Crystal, System, Functional, Remark, Log10 of the uptake rate on Cu(111) over that on SiOCH (250 °C), Log10 of the uptake rate on Cu(111) over that on SiOCH (350 °C)
clean Cu(111) vs. SiOCH modelled as methylated a-SiO2 with 2.8 Si-CH3/nm² and 1.4 OH/nm², "initial uptake of bis(ethylcyclopentadienyl)ruthenium after the inhibitor (dimethylamino)dimethyl(3,3,3-trifluoropropyl)silane (100 Pa; a layer with a one-molecule gap in each cell wherever it stays, which leaves SiOCH with none), partial pressure of the precursor: 10 Pa", transition-state theory on r²SCAN+rVV10 (no better than guessing on published processes), "this method missed its lab check on sticking probabilities; first steps on ideal surfaces, not a film's selectivity; one patch of a glass that a learned potential made; the slab may have a lower form; this approach missed its lab check on selectivity; uptake on Cu(111) may be too high; uptake on SiOCH may be too high", 15.8, 12.6